{"formula": "rhombohedral BaSc2Cu9", "sg": "R-3m", "xc": "DFT-r2SCAN", "volume per atom [Å3/atom]": 15.6}
{"formula": "monoclinic HgScO2", "sg": "C2/m", "xc": "DFT-HSE06", "computed energy band gap [eV]": 1.81}
{"formula": "LuScTi4Ni8Pd10", "sg": "P4/mmm", "xc": "DFT-r2SCAN", "formation energy from the elements [eV atom⁻¹]": -0.56}
{"formula": "monoclinic NiHf2S4", "sg": "C2/m", "xc": "DFT-r2SCAN", "incompressibility [GPa]": 77}
{"formula": "hexagonal BaO", "sg": "P63/mmc", "xc": "r2SCAN, without spin-orbit coupling, over all directions", "average electron effective mass [m0]": 0.43, "experimental value": "BaO (phase not stated): electron mass = 0.59 m_e (600 K, Hall mobility)"}
{"formula": "orthorhombic Y2FeB6", "sg": "Pbam", "xc": "DFT-r2SCAN", "shear elastic modulus [GPa]": 181, "E [GPa]": 415}
{"formula": "orthorhombic GeSi2O6", "sg": "Pnma", "xc": "DFT-r2SCAN", "computed direct band gap [eV]": 4.71}
{"formula": "ScZrN2", "sg": "I41/amd", "xc": "revTPSS", "net spin moment [Bohr magnetons per atom]": 0.00}
{"formula": "monoclinic HfNb3N6", "sg": "P21/m", "xc": "DFT-r2SCAN", "computed energy band gap [eV]": 0.00}
{"formula": "TiIr4Zn3", "sg": "Im-3m", "xc": "DFT-r2SCAN", "shear elastic modulus [GPa]": 101, "E [GPa]": 267}
{"formula": "orthorhombic Sb2Te3", "sg": "Pmma", "xc": "r2SCAN+rVV10", "net spin moment [Bohr magnetons per atom]": 0.00}
{"formula": "tetragonal Li2Pd2Zn", "sg": "I4/mmm", "xc": "DFT-r2SCAN", "incompressibility [GPa]": 44}